Computed values

CrTiSbO6 (space group P4_2nm) (600 K) was studied in r2SCAN+U, where its κ_lat equals 9.7 W/mK, its lattice thermal conductivity κ_pure of isotopically pure material equals 9.7 W/mK, its phonon thermal conductivity for a grain size of 100 nm equals 6.6 W/mK, its phonon thermal diffusivity equals 2.7 mm²/s, its isochoric volumetric heat capacity equals 3.52 MJ/(m³ K) and its heat-capacity-weighted anharmonic linewidth (% of frequency) equals 2.4.
Within r2SCAN+U, Mg2NiWO6 (space group R3) (at 600 K) is found to have an upper cut-off frequency enclosing 50% of the integrated spectral thermal conductivity κ(ω) of 61 cm⁻¹ and an upper cut-off frequency enclosing 90% of the integrated spectral thermal conductivity κ(ω) of 137 cm⁻¹.
magnesium molybdate (space group Cmcm) (300 K) was studied in r2SCAN, where its wavenumber below which modes carry 50% of the heat in a polycrystal with 100 nm grains equals 100 cm⁻¹ and its wavenumber below which modes carry 90% of the heat in a polycrystal with 100 nm grains equals 280 cm⁻¹.
Within r2SCAN, the XPS Se 3d signal of iron palladium selenide (FePd2Se2) (space group Ibam) (reference: 2H-NbSe2, in space group 194) is found to have a XPS binding energy referenced to EF of 54.42 eV, a shift in binding energy of 1.32 eV, an initial-state contribution to the core-level shift of 1.53 eV and a BE shift due to core-hole screening of -0.22 eV.